Computed values

Calculations on LiAsF6 [C2/m, No. 12] with r²SCAN yield a lowest ω_opt(Γ) (< 0 if imaginary) of -55.27 cm^-1, an average high-frequency dielectric constant of 1.933 and a direction-averaged n(0) of 1.390. With HSE06, we obtain for CsRb2InBr4 [P2/m] (+3.6% uniaxial strain along [010]) a calculated bandgap of 3.9 eV. With HSE06, we obtain for MnGa2Sn6 [P-62m] (remark: not the ground state) a calculated bandgap of 0.0 eV. With LDA, we obtain for Cs2NaNbSe4 [I-42m] (remark: without LO-TO splitting) a highest-frequency Γ mode without LO–TO splitting of 316 cm^-1. Calculations on ordered Mg0.2Zn0.8Se0.6Te0.4 [R3m, No. 160] ((0001) in-plane biaxial strain of +2%) with r2SCAN+rVV10 yield a mean atomic volume of 26 Å³ per atom. Calculations on YRu2Ga3 intermetallic [P6/mmm, No. 191] with PET-MAD-S 1.6 (machine-learned potential) yield a bulk modulus B_0 of 139 GPa. With WC, we obtain for radium magnesium calcium selenide (Ra2MgCaSe4) [P2/m, No. 10] a hole conductivity effective mass (directional harmonic mean) of 0.335 m0. Calculations on AgCuIn2SeSTe2 [P1] with HSE06 yield a m_e* of 0.10 m0.